First-principles data

1T-ZrTe2 was studied in r2SCAN, where its rms Fermi velocity equals 3.63 10⁵ m/s, its plasma frequency along the a axis equals 1.49 eV, its intraband plasma frequency for b-axis polarisation equals 1.49 eV and its c-axis plasma frequency equals 0.50 eV.